Computed values

Formula  Symmetry  System  Functional  Remark  Result
HfZrO4  P21  Mn on Hf's site, an ordered alloy  HSE06 hybrid DFT  less sure for a partly filled d or f shell; the host's gap may be too narrow; this method missed its lab check  transition level above valence band (+1/0) 0.88 eV; transition level below conduction band (+1/0) 4.85 eV; transition level above valence band (0/-1) 1.79 eV; transition level below conduction band (0/-1) 3.94 eV; transition level above valence band (-1/-2) 2.72 eV; transition level below conduction band (-1/-2) 3.01 eV
wurtzite GaN  P63mc, no. 186  phosphorus–vacancy complex (P(N)–V(N)), net spin 0 μB at charge +3 and 1 μB at charge +2  DD-r²SCAN  one charge is never the lowest (negative U)  transition level above valence band (+3/+2) 0.71 eV; transition level below conduction band (+3/+2) 2.98 eV
4H-SiC  -  gallium–scandium complex (Ga(Si)–Sc(Si)), in its lowest form at each charge  DD-r²SCAN  the spin is unsure; not checked against measurements  transition level above valence band (0/-1) 0.52 eV; pressure coefficient of the transition level's height above the valence band (0/-1) 3 meV/GPa; pressure coefficient of the transition level's depth below the conduction band (0/-1) 0 meV/GPa
PbZrO3  Pbam  interstitial Ru  G₀W₀@r²SCAN + r²SCAN relaxation energies  a lower state may be missing; less sure for a partly filled d or f shell; a charge may not be stable; the host's gap is unsure; not converged with the cell's size; not checked against measurements  transition level above valence band (-2/-4) 3.86 eV
Aurivillius-phase SrBi2Ta2O9  Cmc21, no. 36  hafnium substituting for strontium (Hf(Sr))  r²SCAN with HSE06 band edges + a hydrogenic model with r²SCAN's band mass  spin-orbit coupling matters here, and is left out; less sure for a partly filled d or f shell; the host's gap is unsure  transition level above valence band (+2/+1) 3.76 eV; transition level below conduction band (+2/+1) 0.00 eV; transition level above valence band (+1/0) 3.77 eV; transition level below conduction band (+1/0) 0.00 eV
wurtzite ZnO  P63mc  Ru on Zn's site, net spin 1 μB at charge +3 and 0 μB at charge +2  r2SCAN meta-GGA  one charge would lose its carrier to a band; this method missed its lab check  transition level above valence band (+3/+2) -0.31 eV; transition level below conduction band (+3/+2) 1.57 eV
cubic Sc2O3  -  fluorine–nitrogen complex (F(O)–N(O)), in its lowest form at each charge  HSE06 hybrid DFT  its two charges lie on unlike sites or axes; not checked against measurements  transition level above valence band (+1/0) 1.96 eV; pressure coefficient of the transition level's height above the valence band (+1/0) -1 meV/GPa; pressure coefficient of the transition level's depth below the conduction band (+1/0) 9 meV/GPa
zinc-blende GeSi  F-43m  Na on Ge's site  r²SCAN with HSE06 band edges  not converged with the cell's size; a charge may not be stable  transition level above valence band (0/-1) 0.58 eV; transition level below conduction band (0/-1) 0.51 eV
Pt dissolved interstitially in amorphous silicon nitride SiN:H with 20% H  -  mean over cells' lowest sites  r2SCAN meta-GGA  not checked against measurements; the glass is a bond-switching model; charge or spin leaves the guest in some cells  transition level above valence band (+2/0) 0.45 eV; transition level above valence band (0/-1) 3.07 eV
alpha-quartz GeO2  -  palladium interstitial (Pd(i))  HSE06 hybrid DFT  a lower state may be missing; less sure for a partly filled d or f shell; the host's gap may be too narrow; this method missed its lab check  transition level above valence band (0/-1) 5.04 eV; transition level below conduction band (0/-1) 0.55 eV
Al8SbAs7  F-43m, no. 216  tin substituting for aluminum (Sn(Al)), an ordered alloy, on the 16e site with 4 As neighbours at a mean 2.48 Å  DD-RSH-CAM  this method missed its lab check  transition level above valence band (+1/0) 1.69 eV; transition level below conduction band (+1/0) 0.10 eV
hexagonal La2O3  P-3m1  Bi on La's site, net spin 1 μB at charge +1 and 0 μB at charge 0  DD-r²SCAN  one charge is never the lowest (negative U); the host itself traps this carrier about as well  transition level above valence band (+1/0) 1.30 eV; transition level below conduction band (+1/0) 4.73 eV
GaAl3P4  P-43m, no. 215  lithium interstitial (Li(i)), an ordered alloy  r²SCAN with HSE06 band edges + a hydrogenic model with r²SCAN's band mass  a lower state may be missing  transition level above valence band (+1/0) 2.16 eV; transition level below conduction band (+1/0) 0.15 eV
alpha-Al2O3  R-3c  C on O's site next to interstitial H, net spin 1 μB at charge -2 and 0 μB at charge -3  HSE06 hybrid DFT  one charge is never the lowest (negative U); the pair isn't bound at some charges  transition level above valence band (-2/-3) 5.38 eV; transition level below conduction band (-2/-3) 2.74 eV
a-SiO2 (1 OH : 6 Si) with a single Sn interstitial  -  mean over cells' lowest sites  r2SCAN meta-GGA  not checked against measurements; the glass is a bond-switching model  transition level above valence band (+2/0) 2.59 eV
Si2CN4  Aea2, no. 41  niobium substituting for carbon (Nb(C))  r²SCAN with HSE06 band edges  less sure for a partly filled d or f shell; an unsure finite-size correction; the carriers may be the host's own; a charge may not be stable; the host's gap may be too narrow; this method missed its lab check  transition level above valence band (-2/-3) 4.52 eV; transition level below conduction band (-2/-3) 1.25 eV